Computed values

- B segregated at the Σ9 (114)[11̄0] symmetric tilt grain boundary in bcc W, one segregated atom for every 0.85 nm² of boundary: PBEsol (remark: the same calculation in r2SCAN missed its lab check) solute trapping energy at the most stable trap site relative to an interstitial site in bulk W, negative if trapped -4.15 eV